DFT results

Compound	Space group	System	Theory	Calculated E$_{gap}$ [eV]
Al$_{2}$AsIn$_{2}$NP$_{2}$	Pm, No. 6	-	DFT-LDA	0.00
InAu$_{2}$Sb (indium gold antimonide)	Pm, No. 6	-	DFT-LDA	0.00
YZn3Cu2	Cmmm	-	HSE06 hybrid DFT	0.00
ordered Mg$_{0.25}$Zn$_{0.75}$Se$_{0.5}$Te$_{0.5}$	Pm, No. 6	lattice parameters set to CdZn$_{3}$Se$_{2}$Te$_{2}$ values	DD-r2SCANH	2.18
TaNb$_{2}$Si$_{2}$ (tantalum niobium silicide)	P4/mbm, No. 127	-	r2SCAN+D3(BJ)-ATM	0.00
Li$_{2}$HfN$_{2}$ (lithium hafnium nitride)	P$\bar{3}$m1, No. 164	-	HSE06 hybrid DFT	2.97
intermetallic Zr$_{8}$Pt$_{2}$AgAu	I4/mmm, No. 139	-	HSE06 hybrid DFT	0.00
FePbF$_{6}$ (iron lead fluoride)	R$\bar{3}$, No. 148	lattice parameters set to FeSnF$_{6}$ values	LDA+U	0.00
Al3NAs2	I-4m2	-1.5% uniaxial strain along [110]	HSE06 hybrid DFT	0.86
intermetallic TiZrIn	I4mm, No. 107	-	HSE06 hybrid DFT	0.00
NaICl2	P63/mmc	-	HSE06 hybrid DFT	2.44
ordered Ge$_{0.125}$Si$_{0.875}$C	P$\bar{4}$m2, No. 115	-	TASK	1.96
intermetallic AuCu$_{4}$InSn$_{2}$	Pmm2, No. 25	-	MS-B86bl	0.00
Ru3Sb	P63/mmc	-	HSE06 hybrid DFT	0.00
Ru3Ir	Pmm2	on the lattice of Ru3Ni	DFT-LDA	0.00
NbVW	Imma	-	DFT (PBEsol)	0.00